| crystal | symmetry | theory | mean density of states in a window of roughly ±0.2 eV centred on EF [states/eV per atom] |
|---|---|---|---|
| ScW2Si2 | P4/mbm | HSE | 0.452 |